Within r²SCAN+rVV10, the band of the O-H stretch of hydrogen-bonded OH bonded to Si (one mode per cell) at the reacting site after the step O-H* + HfCl4 → O-HfCl3* + HCl on (101)-oriented alpha-cristobalite SiO2 with 4.9 Q3 Si-OH surface sites per nm² (1.6 nm² cell) (remark: such values missed their lab check in r2SCAN+rVV10; the product may have lower forms; rough for a hydrogen-bonded group) is found to have a Morse-estimated fundamental ν_01 of 3417 cm-1.